Formula	Space group	Functional	net magnetic moment μ [μB/atom]
Be₂CON₂	P6₃mc, no. 186	r2SCAN+rVV10	0.00